Within MS0, Zr6CoSn2 [P-62m] is found to have a DOS within ~0.4 eV of EF of 1.022 states/eV per atom.
Within r2SCAN, ordered Zn0.5Hg0.5Te0.125S0.125Se0.75 [Pm, No. 6] is found to have an E_f of -0.5 eV atom⁻¹.
Within WC, the (110) surface of ScZrZn2 [Fm-3m] (11.6 Å film) is found to have a calculated E_gap of 0.0 eV.
A two-dimensional crystal of Sn3VSSe7 [Cm, No. 8] (1L) was studied in rVV10, where its magnetic moment per atom equals 0.0 Bohr magnetons per atom.
Ga4As2PBi [P-42m, No. 111] was studied in PBEsol+D3, where its calculated E_gap equals 0.0 eV.
SnNbTi2 [Fm-3m, No. 225] was studied in PBEsol, where its DOS within ~0.4 eV of EF equals 0.766 states/eV per atom.
A neutral Fe-on-Ni antisite (site 2 of 3) in FeNi5B6 [Amm2] (36-atom cell) was studied in HISS, where its DOS within ~0.4 eV of EF equals 0.170 states/eV per atom, its spin polarization around the Fermi energy equals 7.92 %, its total spin magnetic moment of the cell equals 8.653 μ_B and its highest spin magnetic moment among all atomic sites equals 2.457 μ_B.
Sc5Sb4Se [Immm, No. 71] was studied in PBEsol, where its E_f equals -1.1 eV atom⁻¹.